DFT results

At the PET-OMAD-S (machine-learned potential) level, SrGa2P2 [P63/mmc] (remark: without LO-TO splitting) shows a highest Γ-point phonon frequency of 308 cm^-1.